Calculated properties

| Formula | Space group | System | Method | Result |
|---|---|---|---|---|
| InSiS3 | P-31m | +1% uniaxial strain along [1-100] | rev-vdW-DF2 | E(ε) − E(0) 0.655 meV/atom; uniaxial stress (+ tensile, − compressive) 0.981 GPa |
| Pd6AuCu | P4/mmm | +2.4% uniaxial strain along [001], other dimensions held | MACE-MPA-0 (machine-learned potential) | E(ε) − E(0) 4.808 meV/atom; uniaxial stress (+ tensile, − compressive) 4.086 GPa |
| MgZnGeSiAs4 | I-4 | -1.2% uniaxial strain along [110] | MACE-MPA-0 (machine-learned potential) | E(ε) − E(0) 0.753 meV/atom; uniaxial stress (+ tensile, − compressive) -0.840 GPa |
| rock-salt gallium nitride | Fm-3m | +1.5% biaxial strain in the (110) plane | N12 | E(ε) − E(0) 6.234 meV/atom; mean biaxial stress (tension positive) 7.721 GPa |